Computed values

PET-OMAD-S (machine-learned potential) run on ordered In0.25Ga0.75Sb in P-43m, No. 215 finished: frequency of the lowest Γ-point optical mode (negative values denote imaginary frequencies) = 44.17 cm^-1
LAK run on Pt2Si3 in P63/mmc, No. 194, (0001)-plane biaxial strain: -2.25% finished: calculated band gap = 0.00 eV
PBE run on LaAlO3 in Imma finished: m_h* (harmonic average over directions) = 1.536 m_0
PBE run on FeGe4Mn3 in R3, No. 146, pressurized to 4 GPa finished: volume = 13.0 A^3/atom
LAK run on B2Co2FeNi in Cm, No. 8 (remark: doubtful: it includes the strain energy of another functional's geometry) finished: formation energy from the elements = -0.06 eV per atom
PBE run on Al3Cu2 in P-3m1, No. 164, (0001)-plane biaxial strain: -0.8% finished: out-of-plane strain normal to (0001) = 0.339 %
r2SCAN run on ordered Mg0.2Zn0.8O in Imm2, No. 44, +2.4% strain along [010], no Poisson relaxation finished: strain energy = 4.417 meV atom⁻¹, uniaxial stress (tension positive) = 5.154 GPa
vdW-DF-C09 run on Ga4SSe7Tl4 in Pm, No. 6, (001)-plane biaxial strain: +2% finished: strain energy = 4.825 meV atom⁻¹, average of the two in-plane principal stresses (tension taken as positive) = 1.371 GPa
PBE run on AlO3Sc in Pnma, No. 62 finished: calculated band gap = 3.27 eV
PBEsol run on K2ClBr in R-3m, +1% biaxial strain in the (0001) plane finished: frequency of the lowest Γ-point optical mode (negative values denote imaginary frequencies) = 84.25 cm^-1
PBEsol run on C3PbSn2 in P3m1, No. 156 finished: volume = 16.7 A^3/atom
PBEsol run on Hf2O8RuTi in C222, No. 21 finished: volume = 12.7 A^3/atom
PET-OMAD-S (machine-learned potential) run on Ba3Si2 in P43212 finished: elastic stiffness c44 = 20.61 GPa, Poisson's ratio from the Hill-averaged bulk and shear moduli = 0.277, polycrystalline longitudinal sound velocity = 3.315 km/s, transverse sound velocity v_t of the polycrystalline aggregate = 1.841 km/s, Debye temperature (elastic) = 192.4 K
HSE06@PBE run on ordered Si0.5Ge2.5N4 in Pm, No. 6 finished: calculated band gap = 4.04 eV
HSEsol run on YAlO3 in R32 finished: calculated lowest direct band-gap energy E_dir = 5.800 eV
PBE run on MnFeCo2 in P2/m, +1% uniaxial strain along [100] finished: volume = 11.6 A^3/atom
HSE06 run on Hf3SSe5, 2D form finished: calculated lowest direct band-gap energy E_dir = 1.378 eV
PBE+D3(BJ) run on AgO4I in I-42m (remark: doubtful) finished: cell length c = 7.112 angstrom, mean nearest-neighbor separation = 1.912 angstrom
LDA run on ordered Sc0.5In0.5N in P-3m1, No. 164 finished: calculated lowest direct band-gap energy E_dir = 1.033 eV
r2SCAN run on BaO2SV in Pmm2, No. 25, +2.25% strain along [010], no Poisson relaxation finished: calculated band gap = 0.00 eV
HSE06@PBE run on ordered Ga0.5Al0.5Sb in R3m, No. 160, (0001)-plane biaxial strain: +1.2% finished: calculated lowest direct band-gap energy E_dir = 0.568 eV
rev-vdW-DF2 run on MoS4Sn in P-3m1, No. 164 finished: formation energy from the elements = -0.54 eV per atom
optB88-vdW run on H8NbSb in Cmmm, No. 65 finished: electronic density of states near the Fermi level (within about 0.2 eV) = 0.366 states/eV per atom
MACE-MPA-0 (machine-learned potential) run on Co5Ge6RuZr in Cmm2, No. 35, (010)-plane biaxial strain: -3% finished: strain energy = 30.99 meV atom⁻¹, average of the two in-plane principal stresses (tension taken as positive) = -12.95 GPa
MACE-MPA-0 (machine-learned potential) run on Mg4O8SiSn in P3m1, No. 156, +1.5% strain along [0001], no Poisson relaxation finished: strain energy = 2.215 meV atom⁻¹, uniaxial stress (tension positive) = 4.004 GPa
PBEsol run on HfO4V in I-4m2, No. 119, using the TiVO4 cell parameters finished: net magnetization = 0.15 μB/atom
PBEsol run on ordered Ge0.25Si0.75O2 in Immm, No. 71 finished: a = 5.463 angstrom, unit-cell edge length b = 5.991 angstrom, cell length c = 6.040 angstrom, ρ = 4.786 g/cm^3, mean nearest-neighbor separation = 1.778 angstrom, minimum distance from Si to its nearest neighbors = 1.762 angstrom
PET-MAD-S 1.6 (machine-learned potential) run on N2NaNb in R-3m, No. 166, biaxially strained by +3% in the (0001) plane, cell otherwise fixed finished: strain energy = 30.16 meV atom⁻¹, average of the two in-plane principal stresses (tension taken as positive) = 12.85 GPa
LDA run on ordered Sn0.3Ge0.4Si0.3 in Cm, No. 8, (001)-plane biaxial strain: -1% finished: volume = 23.6 A^3/atom
optB88-vdW run on N5NbTi4 in I4/mmm, No. 139 (remark: doubtful) finished: electronic density of states near the Fermi level (within about 0.2 eV) = 0.423 states/eV per atom
r2SCAN run on HfV2TiSi8 in Cm finished: electronic density of states near the Fermi level (within about 0.4 eV) = 0.414 states/eV per atom
PBEsol run on ordered Hf0.75Ti0.25O2 in I-42m, No. 121 finished: formation energy from the elements = -3.52 eV per atom